Task: estimate the DFT-PBEsol result for Co2 In1 Ta1 in Fm-3m.
Answer: volume per atom 14.0 A^3/atom